First-principles data

| Formula | Case | Functional | Remark | Transition-state Ru–O distance (reacting atoms) [Å] | Transition-state Ru–C distance (reacting atoms) [Å] |
|---|---|---|---|---|---|
| dried a-SiO2 with strained, exposed Si sites and 1.4 free OH/nm² | reaction Ru(tmm)(CO)3 → Ru(tmm)(CO)2* + CO (Ru(tmm)(CO)3 = tricarbonyl(trimethylenemethane)ruthenium) at a full inhibitor layer of aniline (bound by aniline → C6H6N* + H*; 1.4 per nm²), A = 1.45 nm² per cell | r²SCAN+rVV10 | an unconfirmed saddle; one patch of a glass that a learned potential made; the slab has a lower form | 2.64 | 2.62 |